Calculated properties

An iron-for-vanadium substitution ($\mathrm{Fe_{V}}$) in MgV$_{2}$P$_{2}$O$_{10}$ [C2/m, No. 12] (1 in every 6 substituted) was studied in HSEsol (remark: doubtful), where its calculated widest gap near the Fermi level equals 1.656 eV. Within DFT-PBEsol, a silicon-for-boron substitution ($\mathrm{Si_{B}}$) in GaAlBN$_{3}$ [P2$_{1}$, No. 4] (1 in every 6 substituted) is found to have a calculated widest gap near the Fermi level of 3.755 eV and a calculated gap between filled and empty levels of 0.000 eV. Within hybrid DFT (HSE06), Cd$_{5}$ZnSe$_{4}$Te$_{2}$ [Cm, No. 8] is found to have a calculated widest gap near the Fermi level of 1.321 eV and a calculated gap between filled and empty levels of 1.321 eV. Within HISS, a nanosheet of SrHI (strontium hydride iodide) is found to have a calculated widest gap near the Fermi level of 5.420 eV and a calculated gap between filled and empty levels of 5.420 eV. Within DFT-PBEsol, Ga$_{2}$AlAs$_{3}$ [I$\bar{4}$m2, No. 119] (with -1.2% equibiaxial strain applied parallel to (001)) is found to have a calculated widest gap near the Fermi level of 0.873 eV and a calculated gap between filled and empty levels of 0.873 eV. Within B3LYP, a sulfur-for-oxygen substitution ($\mathrm{S_{O}}$) (next to 1 Hf, 2 La and 1 Sr) in SrLa$_{2}$HfO$_{6}$ [R3, No. 146] (1 in every 18 substituted) is found to have a calculated widest gap near the Fermi level of 5.314 eV and a calculated gap between filled and empty levels of 5.314 eV. Ba2BiInSe5 [Cmc21] was studied in vdW-DF-C09, where its calculated widest gap near the Fermi level equals 1.100 eV and its calculated gap between filled and empty levels equals 1.100 eV. Experiment gives Ba2BiInSe5 (Cmc21) an optical gap of 1.4 eV (powder, 298 K, diffuse reflectance). Within r2SCAN+D4, MgCdZn$_{2}$Se$_{4}$ [Pmm2, No. 25] is found to have a calculated widest gap near the Fermi level of 1.858 eV and a calculated gap between filled and empty levels of 1.858 eV.